formula, space group, system, functional, remark, result
tetragonal CoGeMg(100) surface, "P4/nmm, #129", 9.6 Å thick film, HISS, -, computed band gap 0.00 eV
hexagonal PtSiZr(101̄0) surface, "P6₃mc, #186", 7.3 Å thick film, HSE06, -, density of states within about 0.2 eV of the Fermi level 0.480 states/eV per atom
orthorhombic AgGaSc(100) surface, "Immm, #71", 8.9 Å thick film, vdW-DF2, -, work function 4.20 eV
trigonal Bi₂NTi₆, "P3̄m1, #164", "neutral bismuth self-interstitial (Biᵢ), 27 atoms per supercell", r2SCAN, -, largest shift of a host atom 0.938 Å
Hf4Zn5GaAl6, Cm, far pair, optB88-vdW, "doubtful: the average over energy may be far from the value at the Fermi level itself, and can even change the other way", density of states within about 0.4 eV of the Fermi level 0.272 states/eV per atom
tetragonal AgBr₃Rb, "I4/m, #87", -, PBEsol, -, density of states within about 0.4 eV of the Fermi level 0.248 states/eV per atom
TiMoNi2Al4, Pmm2, "neutral Mo-on-Ti antisite, 32-atom cell", BLYP, -, density of states within about 0.4 eV of the Fermi level 0.600 states/eV per atom
orthorhombic KO₄Pt₂Rb, "Amm2, #38", -, PBEsol, -, density of states within about 0.2 eV of the Fermi level 0.572 states/eV per atom; shear modulus (Hill average) 13.12 GPa; Young's modulus (Hill average) 34.63 GPa; Poisson's ratio (Hill average) 0.320; longitudinal speed of sound in a polycrystal 2.925 km/s; transverse speed of sound in a polycrystal 1.506 km/s
monoclinic CsO₈P₂Ta, "C2/m, #12", "chlorine at the oxygen position (ClO) (site 2 of 3), 1 of 24 replaced", r2SCAN, -, net spin moment of the cell 1 μB; largest spin moment on one atom 0.203 μB
rhombohedral Al₃Ge₄InO₁₄, "R3̄m, #166", -, MACE-MPA-0 (machine-learned potential), -, volume 9.8 Å³/atom
NNi₆Zn₂, -, "(111) surface slab, ~12 Å thick, indexed on the ordered crystal's axes", r2SCAN, -, density of states within about 0.2 eV of the Fermi level 0.445 states/eV per atom
rhombohedral Ga₃GePd₄, "R3, #146", "lead at the gallium position (PbGa), 1 of 12 replaced", PET-OMat-S (machine-learned potential), -, substitution energy 1.57 eV
Sc2NiAs, -, "(010) film, about 9 Å thick (on the ordered crystal's own axes), with Pt for the outermost Ni", HSE06, -, computed band gap 0.00 eV
trigonal NTi₂, "P3̄1m, #162", -, LDA, -, density of states within about 0.2 eV of the Fermi level 0.854 states/eV per atom
trigonal AsHf₄PSb₂(112̄0) surface, "P3̄m1, #164", 3.8 Å thick film, HISS, doubtful, work function 4.56 eV
rhombohedral RbScTe₂(112̄0) surface, "R3̄m, #166", 6.4 Å thick film, HISS, -, computed band gap 1.93 eV